Q: What does DFT-PBEsol give for Li2ZnSiTe4 (space group P1)?
A: The computed direct band gap is 0.795 eV.